Cu2PbPAs (P4mm) / GGA-PBE / heat of formation: 0.1 eV per atom
HfSiC2 (P-4m2) / GGA-PBE / arithmetic mean of the Voigt and Reuss shear moduli: 48.42 GPa / Young's modulus E in the Hill approximation: 132.9 GPa / single-crystal elastic constant C11: 325.5 GPa / single-crystal elastic constant C12: 61.35 GPa / single-crystal elastic constant C13: 125.8 GPa / single-crystal elastic constant C33: 288.2 GPa
trigonal Li₂RhScO₄ (No. 164), lattice fixed to that of Li₂RhAlO₄ / GW (G₀W₀@PBE) / calculated lowest direct band-gap energy E_dir: 2.571 eV
rock-salt HfN / revTPSS (remark: without LO-TO splitting) / highest optical phonon frequency at Γ: 514 cm^-1
rhombohedral Sb₂Se₂Te (No. 166) / PET-OMat-S+D3(BJ) (machine-learned potential) / lowest zone-center optical phonon frequency (negative if imaginary): 61.72 cm^-1
cubic In₂AuSb (No. 216) / MACE-MPA-0 (machine-learned potential) / lowest zone-center optical phonon frequency (negative if imaginary): 33.53 cm^-1
CoNiIn2 (P4/mmm), -0.8% biaxial strain in the (001) plane / GGA-PBEsol / unit-cell edge length a: 3.084 Å / length of lattice vector c: 6.187 Å / theoretical density: 9.799 g/cc / nearest-neighbor distance averaged over all atoms: 2.670 Å / minimum first-shell distance around In: 2.667 Å / longest In–neighbour distance in the first coordination sphere: 2.680 Å
Ta5NbN6 (R3) / MACE-MPA-0 (machine-learned potential) (remark: doubtful: it relaxed to a cell whose proportions differ from the given one's by over 8%) / lowest zone-center optical phonon frequency (negative if imaginary): -72.56 cm^-1
Ge3Si (C2/m), -3% biaxial strain in the (001) plane / GGA-PBEsol / longest Si–neighbour distance in the first coordination sphere: 2.415 Å / relative change in the (001) interplanar spacing: 2.050 %
α-Si3N4 (P31c), +1.5% shear strain between [1-100] and [0001] / GGA-PBE / average electron effective mass: 0.70 m₀ [experiment: Si3N4 (amorphous): electron mass 0.5 m_e (film, approximate value)]
Al4Se3S (P3m1) / SevenNet-0+D3(BJ) (machine-learned potential) / heat of formation: -0.7 eV per atom
tetragonal Cd₅S₂Se₂Te (No. 119), +0.75% equibiaxial strain in (100) / GGA-PBEsol / calculated lowest direct band-gap energy E_dir: 0.348 eV